DFT results

compound & symmetry & system & functional & remark & result \\
\hline
reaction 4 Zn(C2H5)2(g) + MoCl4(g) → Mo(s) + 4 Zn(C2H5)Cl(g) + 4 C2H4(g) + 2 H2(g) & - & - & optB88-vdW//rev-vdW-DF2 & this method missed its lab check, putting depositions too far uphill & electronic reaction energy 0.01 eV; reaction free energy with each gas at 1 bar (200 °C) -3.68 eV; reaction free energy with each gas at 1 bar (300 °C) -4.34 eV; reaction free energy with each gas at 1 bar (400 °C) -4.98 eV \\
amorphous indium-zinc oxide (1:1 In:Zn) & - & Zn atom (bonded to 4 O; 3.73 Å from the defect) at an O vacancy (charge +2; the missing O was bonded to 2 In and 1 Zn; nearest metals In at 2.0 Å, In at 2.1 Å, Zn at 2.8 Å, Zn at 3.3 Å and Zn at 3.5 Å) & LAK on r²SCAN geometries & such values missed their lab check; a learned potential made the glass & quadrupole coupling C_Q of ⁶⁷Zn -17.9 MHz \\
a-InGaZnO$_4$ model prepared by cooling at 270 K/ps & - & In atom (bonded to 5 O and 1 H; to 6 O without the defect; 2.29 Å from the defect) at an O vacancy holding one H (charge -1; as H on metal; the missing O was bonded to 2 In and 2 Zn; nearest metals Zn at 1.8 Å, In at 2.1 Å, Zn at 2.1 Å, In at 2.4 Å and Ga at 3.3 Å) & DFT (r2SCAN) & such values missed their lab check, which had only other elements; a learned potential made the glass; it may ionize in a larger cell; metals trap two of the electrons, and in HSE06 such forms are almost never as stable as charge +1 & quadrupole coupling C_Q of ¹¹⁵In 283 MHz; field-gradient asymmetry η 0.67 \\
c-Si & - & Au–C complex ($\mathrm{Au_{Si}}$–$\mathrm{C_{i}}$), charge 0, spin 3/2, about Cs symmetry, nucleus: Si with 1 C at 1.83 Å, 3 Si at 2.32 to 2.50 Å and 1 Au at 2.48 Å, 1.83 Å from the atom with the most spin & hybrid DFT (HSE06) & a state with opposed spins is lower; the ground state is unsure; the isotropic part lacks core polarization & isotropic ²⁹Si hyperfine coupling a 14.7 MHz; axial ²⁹Si hyperfine coupling b (A∥ = a + 2b) -5.85 MHz \\
cation–anion codoped Pca2₁ ZrO$_2$ (Al on 6.25% of cation sites, F on 3.12% of anion sites) & - & stress-free, one quasi-random Zr30Al2O62F2 cell, uniform polarization reversal with oxygen crossing the cation planes, through Pbcm & DFT (PBEsol) & not checked against measurements & switching barrier 123.9 meV per formula unit; energy of the reversed state relative to the start, with the dopants left in place 5.5 meV per formula unit; spontaneous polarization (half the charge switched along c) 70.8 μC/cm² \\
monoclinic HfO2 & P21/c & Ir on Hf's site, net spin 3 μB at charge +2 and 2 μB at charge +1, in a metastable form at charge +1 & hybrid DFT (HSE06) & the spin is unsure; such energies were too low in their lab check & vertical emission energy if radiative (electron capture at charge +2) 3.97 eV; vertical photoionization energy (electron release from charge +1) 5.59 eV \\
hafnon (HfSiO$_4$) & - & Al-for-Si substitution (AlSi), charge 0, spin 1/2, about Cs symmetry, nucleus: Si with 4 O at 1.62 to 1.64 Å, 3.95 Å from the atom with the most spin & hybrid DFT (HSE06) & a lower, rearranged state exists; the isotropic part lacks core polarization & principal ²⁹Si hyperfine value (smallest in size) 0.81 MHz; principal ²⁹Si hyperfine value (middle in size) 1.39 MHz; principal ²⁹Si hyperfine value (largest in size) 1.46 MHz \\
3C-SiC (space group F-43m) with 1.56% of the C atoms replaced by Ga (7.6×10²⁰ cm⁻³) & - & periodic array of neutral dopants, at the undoped r2SCAN lattice, no spin-orbit coupling & DFT (r2SCAN) & not checked against measurements & calculated mean energy of the lowest minority-spin impurity band in the gap (above the valence band edge) 0.96 eV; calculated bottom of the lowest minority-spin impurity band in the gap (above the valence band edge) 0.80 eV; calculated top of the lowest minority-spin impurity band in the gap (above the valence band edge) 1.41 eV; filling of the lowest minority-spin impurity band in the gap 96 %; share on Ga of the lowest minority-spin impurity band in the gap 31 %; share on Ga's neighbors of the lowest minority-spin impurity band in the gap 27 % \\